Computed values

When Tl3RuBr6 in P21/c is calculated with r2SCAN+rVV10, the volume is 31 Å³ per atom. We ran r²SCAN on La₄Y₃In₄ in Immm, orthorhombic and found that its width of hyperbolic range is 0.00 eV and its mean interband ε2 from 800 to 2500 nm is 35. We ran r²SCAN on TiV₂Al₂ in P4/mbm, tetragonal and found that its volume is 15 Å³ per atom. When Sc2Fe5AlB2 in P4/mbm is calculated with r²SCAN, the magnetisation is 0.74 T and the spin polarisation at Fermi level is -42 %. We ran r²SCAN on Y₂ScCu₄Ge₂Si₂ in Immm, orthorhombic and found that its unscreened plasma energy of free electrons is 3.17 eV, its least unscreened plasma energy over polarisations is 2.33 eV, its lowest plasmon is 16.01 eV, its sunlight absorbed by an opaque piece is 50 %, its daylight through a 10 nm film is 25 % and its width of hyperbolic range is 0.00 eV. We ran r²SCAN on Ta₂BAs in P6₃/mmc, hexagonal and found that its reflectance (450 nm) is 41 %, its reflectance (550 nm) is 46 %, its reflectance (633 nm) is 50 % and its reflectance (650 nm) is 51 %. When CuZnIrO4 in Imma is calculated with r2SCAN+U, the states at the Fermi level per eV per atom of its element (Cu 3d) is 0.018, the states at the Fermi level per eV per atom of its element (Zn 3d) is 0.005, the states at the Fermi level per eV per atom of its element (Ir 5d) is 0.39 and the states at the Fermi level per eV per atom of its element (O 2p) is 0.054. When Hf5MnCo6 in Immm is calculated with r²SCAN, the magnetisation is 0.58 T and the spin polarisation at Fermi level is 65 %. We ran HSE06 on Fr2Pd3Te4 in Fmmm and found that its computed least direct gap is 1.50 eV, its computed band gap with spin-orbit coupling is 1.19 eV and its computed least direct gap with spin-orbit coupling is 1.46 eV. We ran r²SCAN on ZrTi6Sb6 in P6/mmm and found that its states at the Fermi level per eV per atom of its element (Zr 4d) is 0.51, its states at the Fermi level per eV per atom of its element (Ti 3d) is 0.61, its states at the Fermi level per eV per atom of its element (Sb 5s) is 0.009 and its states at the Fermi level per eV per atom of its element (Sb 5p) is 0.10. We ran r²SCAN on LaRuPF in P4/nmm, tetragonal and found that its electrons per atom (filled shells, La 5d) is 1.6, its band centre from the Fermi level (filled shells, La 5d) is -3.93 eV, its electrons per atom (filled shells, La 4f) is 0.2, its band centre from the Fermi level (filled shells, La 4f) is -2.82 eV, its electrons per atom (filled shells, Ru 4d) is 7.4 and its band centre from the Fermi level (filled shells, Ru 4d) is -3.08 eV. When AuInSnSe3 in Cmcm is calculated with r2SCAN+rVV10, the volume is 25 Å³ per atom. When KLu₂F₇ in Cmmm, orthorhombic is calculated with HSE06, the computed least direct gap is 8.62 eV, the computed band gap with spin-orbit coupling is 8.53 eV and the computed least direct gap with spin-orbit coupling is 8.53 eV. When Rb₂NaGeBr₅ in Cmc2₁, orthorhombic is calculated with HSE06, the computed least direct gap is 3.30 eV and the computed band gap with spin-orbit coupling is 2.92 eV. When Remeika phase Ca₃Co₄Sn₁₃ is calculated with r²SCAN, the formation energy is -0.2 eV per atom. When Rb2CaP4O12 in I-4 is calculated with r²SCAN, the nearest neighbours (P–O) is 1.48 Å, the nearest neighbours (Ca–O) is 2.42 Å and the nearest neighbours (Rb–O) is 2.82 Å. When ZnTe₅ in Cmmm, orthorhombic is calculated with r2SCAN+rVV10, the formation energy is 0.0 eV per atom. When TlNiInBr6 in P312 is calculated with r2SCAN+U+rVV10, the net magnetic moment is 0.0 μB per atom. When FeAuO in Cm, monoclinic is calculated with r²SCAN, the magnetisation is 0.53 T and the spin polarisation at Fermi level is -12 %. When V₃RhIr₂ in P4/mmm, tetragonal is calculated with r²SCAN, the resistivity times mean free path along worst axis is 9.95 ×10⁻¹⁶ Ω m² and the spin polarisation of current is 4 %. We ran r²SCAN on Fe6CoPt in R-3m and found that its site moments (Co) is 1.99 μB and its site moments (Pt) is 0.59 μB. When Fe3Ni in I4/mmm is calculated with r²SCAN, the field gradient Vzz (Ni) is 1.79 ×10²¹ V/m², the field gradient's asymmetry (Ni) is 0.00, the quadrupole coupling size (Ni) is 7.00 MHz and the highest NQR line (Ni) is 3.50 MHz. We ran r²SCAN on Y₄Cu₃Al in Pmm2, orthorhombic and found that its electrons per atom (filled shells, Y 4d) is 2.1, its band centre from the Fermi level (filled shells, Y 4d) is -1.70 eV, its electrons per atom (filled shells, Cu 3d) is 9.7, its band centre from the Fermi level (filled shells, Cu 3d) is -3.30 eV, its electrons per atom (filled shells, Al 3p) is 2.6 and its band centre from the Fermi level (filled shells, Al 3p) is -1.81 eV. When Bi₂SnS₄ in C2/m, monoclinic is calculated with r2SCAN+rVV10, the electron mass (along b) is 0.20 m_e, the electron mass (at 6° from the normal to the ab plane) is 0.32 m_e and the electron mass (at 6° from a) is 0.75 m_e. When L12 Ni₃Ge is calculated with r²SCAN, the colour CIELAB (L*) is 86, the colour CIELAB (a*) is 0.00, the colour CIELAB (b*) is 8 and the colour CIELAB (C*) is 8. When NbPd2Zn3 in P4/mmm is calculated with r²SCAN, the quadrupole coupling size (Pd) is 47.6 MHz and the highest NQR line (Pd) is 14.3 MHz. When Sr6CaMg in I4/mmm is calculated with r²SCAN, the site moments (Ca) is 0.11 μB and the site moments (Mg) is 0.13 μB. We ran r²SCAN on Zr₃CuAu₂Al₃ in P6̄2m, hexagonal (remark: metallic, and in good metals electrons carry most of the heat) and found that its bulk over shear modulus is 1.99, its longitudinal sound speed is 5.29 km/s, its transverse sound speed is 2.90 km/s, its mean sound speed is 3.24 km/s, its Debye temperature is 368 K and its minimum lattice thermal conductivity is 0.90 W/(m K). When TiNbAu₆ in C2/m, monoclinic is calculated with r²SCAN, the mean Bader charge (Ti) is 1.58 e, the mean Bader charge (Nb) is 1.54 e and the mean Bader charge (Au) is -0.52 e. When Mg₂Pd₃Si in Cmmm, orthorhombic is calculated with r²SCAN, the formation energy is -0.7 eV per atom. We ran r2SCAN+rVV10 on PuSn₂F₈ in C2/m, monoclinic and found that its electron density of states mass is 21 m_e, its effective density of conduction states at 300 K is 2.4e+21 per cm³, its distance to the next conduction band of its spin is 0.18 eV, its distance to the conduction bottom of the other spin is 0.97 eV, its hole mass is 1.8 m_e and its hole mass within layers is 1.8 m_e. We ran r2SCAN+rVV10 on C₁₄H₉IN₄O₂ in P1̄, triclinic and found that its nearest neighbours (C–H) is 1.08 Å, its nearest neighbours (O–N) is 1.23 Å, its nearest neighbours (N–N) is 1.29 Å, its nearest neighbours (C–N) is 1.35 Å, its nearest neighbours (C–C) is 1.38 Å and its nearest neighbours (C–I) is 2.11 Å.